{"formula": "bare tetragonal SrTiO3(001), SrO-ended", "case": "ordered monolayer of the phosphonic acid C6H7O3P (R-PO(OH)2 → RPO3H* + H*, R = phenyl, H* on a surface anion), 3.3 molecules per nm², 1 per cell", "xc": "rev-vdW-DF2", "remark": "this kind of calculation missed its lab check; such tilts were far too large; protons moved, so the layer isn't quite the equation's product", "chain tilt angle from the surface normal [°]": 17}
{"formula": "hydroxylated monoclinic HfO2(001) at a bridging-OH density of 7.6 nm⁻²", "case": "ordered monolayer of the silanetriol C8H20O3Si (O-H* + R-Si(OH)3 → O-Si(OH)2R* + H2O, R = octyl), 3.79 molecules/nm², 1 per cell", "xc": "rev-vdW-DF2", "remark": "this kind of calculation missed its lab check; such tilts were far too large; the silanes aren't cross-linked", "chain tilt angle from the surface normal [°]": 49}
{"formula": "unmodified iridium (111)", "case": "ordered monolayer of the alcohol C10H5F17O (R-OH → RO* + ½ H2, R = 1H,1H,2H,2H-perfluorodecyl), 2.24 molecules/nm², 1 per cell", "xc": "rev-vdW-DF2", "remark": "this kind of calculation missed its lab check; such tilts were far too large", "chain tilt angle from the surface normal [°]": 57}
{"formula": "unmodified rhodium (111)", "case": "ordered monolayer of the alkyne C14H26 (R-C≡CH → RCC* + ½ H2, R = dodecyl), 5.36 molecules/nm², 1 per cell", "xc": "rev-vdW-DF2", "remark": "this kind of calculation missed its lab check; such tilts were far too large", "chain tilt angle from the surface normal [°]": 2}
{"formula": "uncoated TiC(100) substrate", "case": "ordered monolayer of the thiol C12H26S (R-SH → RS* + ½ H2, R = dodecyl), 5.36 molecules/nm², 1 per cell", "xc": "rev-vdW-DF2", "remark": "this kind of calculation missed its lab check; such tilts were far too large", "chain tilt angle from the surface normal [°]": 23}
{"formula": "unmodified tantalum (110)", "case": "ordered monolayer of the alcohol C10H5F17O (R-OH → RO* + ½ H2, R = 1H,1H,2H,2H-perfluorodecyl), 3.26 molecules/nm², 1 per cell", "xc": "rev-vdW-DF2", "remark": "this kind of calculation missed its lab check; such tilts were far too large", "chain tilt angle from the surface normal [°]": 34}
{"formula": "unmodified palladium (111)", "case": "ordered monolayer of the carboxylic acid C19H38O2 (R-COOH → RCOO* + ½ H2, R = octadecyl), 5.09 molecules/nm², 1 per cell", "xc": "rev-vdW-DF2", "remark": "this kind of calculation missed its lab check; r2SCAN+rVV10's magnetism here may be an artefact; such tilts were far too large", "chain tilt angle from the surface normal [°]": 30}
{"formula": "bare Pt(111)", "case": "ordered monolayer of the carboxylic acid C19H38O2 (R-COOH → RCOO* + ½ H2, R = octadecyl), 5 molecules per nm², 1 per cell", "xc": "rev-vdW-DF2", "remark": "this kind of calculation missed its lab check; such tilts were far too large", "chain tilt angle from the surface normal [°]": 33}
{"formula": "unmodified ruthenium (0001)", "case": "ordered monolayer of the carboxylic acid C8H8O2 (R-COOH → RCOO* + ½ H2, R = benzyl), 3.17 molecules/nm², 1 per cell", "xc": "rev-vdW-DF2", "remark": "this kind of calculation missed its lab check; such tilts were far too large", "chain tilt angle from the surface normal [°]": 75}
{"formula": "bare wurtzite ZnO(10-10)", "case": "ordered monolayer of the carboxylic acid C11H5F17O2 (R-COOH → RCOO* + H*, R = 1H,1H,2H,2H-perfluorodecyl, H* on a surface anion), 1.99 molecules per nm², 1 per cell", "xc": "rev-vdW-DF2", "remark": "this kind of calculation missed its lab check; such tilts were far too large", "chain tilt angle from the surface normal [°]": 63}
{"formula": "uncoated MgO(100) substrate", "case": "ordered monolayer of the sulfonic acid C18H38O3S (R-SO3H → RSO3* + H*, R = octadecyl, H* on a surface anion), 3.79 molecules/nm², 1 per cell", "xc": "rev-vdW-DF2", "remark": "this kind of calculation missed its lab check; such tilts were far too large", "chain tilt angle from the surface normal [°]": 49}
{"formula": "4H-polytype SiC(0001) with every topmost Si atom bearing one OH", "case": "ordered monolayer of the aminosilane C10H12F5NSi (O-H* + R-SiMe2(NMe2) → O-SiMe2R* + HNMe2, R = pentafluorophenyl), 2.44 molecules/nm², 1 per cell", "xc": "rev-vdW-DF2", "remark": "this kind of calculation missed its lab check; on the hexagonally stacked one of this polytype's two terraces; such tilts were far too large", "chain tilt angle from the surface normal [°]": 48}